Simulation summary

NiAs-type TiTe (spin-restricted) was studied in r2SCAN+rVV10, where its energy of formation equals -0.71 eV per atom.
cubic CsHgCl3 [Pm-3m] was studied in r2SCAN+rVV10, where its energy of formation equals -1.50 eV per atom.
Within r²SCAN, InSc4N3 [P6_3/mmc] is found to have an energy of formation of -1.78 eV per atom.
Within r²SCAN, SnPtF6 [R-3] is found to have an energy of formation of -2.01 eV per atom.
VW6O12 [R-3] was studied in r²SCAN, where its energy of formation equals -2.05 eV per atom.
Within r²SCAN, Sc2BaTe4 [Pnma] is found to have an energy of formation of -1.66 eV per atom.
Within r2SCAN+rVV10, YSbCl3 [P-3] is found to have an energy of formation of -2.11 eV per atom.
Fe2TaGa [Fm-3m] was studied in r2SCAN+rVV10, where its energy of formation equals -0.17 eV per atom.